Calculated properties

gas-phase ion-pair formation e⁻ + AlCl(OMe) → AlCl⁻ + OCH3⁺ (rearranged) + e⁻ by PBE0-D3(BJ)//ωB97X-D3(BJ) (remark: not checked against measurements) => thermodynamic threshold (T = 0 K) 9.84 eV
gas-phase dissociative electron attachment e⁻ + AlHMeCl → AlHCl + CH3⁻ by PBE0-D3(BJ)//ωB97X-D3(BJ) (remark: not checked against measurements) => thermodynamic threshold (T = 0 K) 3.46 eV
electron-impact ion-pair formation from gas-phase TiCl(OH)2 yielding TiCl(OH)⁺ and OH⁻ by CCSD(T)//ωB97X-D3(BJ) (remark: not checked against measurements) => thermodynamic threshold (T = 0 K) 10.89 eV
NH2⁺ + MgF + 2e⁻ fragmentation channel of gas-phase MgF(NH2) under electron impact by r2SCAN-D4//ωB97X-D3(BJ) (remark: not checked against measurements) => thermodynamic threshold (T = 0 K) 14.37 eV
gas-phase dissociative ionization e⁻ + Zn(OH)(acac) → Zn(OH)⁺ + acac + 2 e⁻, acac: acetylacetonato by B2GP-PLYP-D3(BJ)//ωB97X-D3(BJ) (remark: not checked against measurements) => thermodynamic threshold (T = 0 K) 12.86 eV
gas-phase dissociative ionization e⁻ + MoCpH(CO) → MoCp(CO)⁺ + H + 2 e⁻ by ωB97M-V//ωB97X-D3(BJ) (remark: not checked against measurements) => thermodynamic threshold (T = 0 K) 9.11 eV
the gas-phase dissociative electron attachment e⁻ + In(C5Me5) → In⁻ + C5Me5 by B2GP-PLYP-D3(BJ)//ωB97X-D3(BJ) (remark: not checked against measurements; an atom's spin-orbit lowering may be too small) => thermodynamic threshold (T = 0 K) 2.85 eV
the gas-phase ion-pair formation e⁻ + SOCl → SO⁺ + Cl⁻ + e⁻ by ωB97M-V//ωB97X-D3(BJ) (remark: not checked against measurements) => thermodynamic threshold (T = 0 K) 9.08 eV
gas-phase ion-pair formation e⁻ + BH(OMe) → BH⁻ + OCH3⁺ (rearranged) + e⁻ by PBE0-D3(BJ)//ωB97X-D3(BJ) (remark: not checked against measurements) => thermodynamic threshold (T = 0 K) 12.24 eV
gas-phase dissociative electron attachment e⁻ + Ta(NMe2)3 → Ta(NMe2)2 + NMe2⁻ by PBE0-D3(BJ)//ωB97X-D3(BJ) (remark: not checked against measurements) => thermodynamic threshold (T = 0 K) 3.25 eV
gas-phase dissociative electron attachment e⁻ + TaCl4(OPh) → TaCl4⁻ + OPh by PBE0-D3(BJ)//ωB97X-D3(BJ) (remark: not checked against measurements; a ground state's spin is unsure) => thermodynamic threshold (T = 0 K) 1.42 eV
gas-phase dissociative electron attachment e⁻ + BMe2I → BMeI + CH3⁻ by B2GP-PLYP-D3(BJ)//ωB97X-D3(BJ) (remark: not checked against measurements) => thermodynamic threshold (T = 0 K) 4.40 eV
gas-phase dissociative ionization e⁻ + As(tBu)Cl2 → AsCl2⁺ + tBu + 2 e⁻ by PBE0-D3(BJ)//ωB97X-D3(BJ) (remark: not checked against measurements) => thermodynamic threshold (T = 0 K) 11.01 eV
gas-phase dissociative ionization e⁻ + InH2Me → InH2 + CH3⁺ + 2 e⁻ by r2SCAN-D4//ωB97X-D3(BJ) (remark: not checked against measurements) => thermodynamic threshold (T = 0 K) 12.61 eV
loss of Cl⁻ from AsCl2Br on gas-phase electron attachment to leave neutral AsClBr by PBE0-D3(BJ)//ωB97X-D3(BJ) (remark: not checked against measurements) => thermodynamic threshold (T = 0 K) -0.39 eV
Ta(NH2)(g) + e⁻ → Ta(g) + NH2⁻(g) by B2GP-PLYP-D3(BJ)//ωB97X-D3(BJ) (remark: not checked against measurements; spin-contaminated; an atom's spin-orbit lowering may be too small) => thermodynamic threshold (T = 0 K) 3.26 eV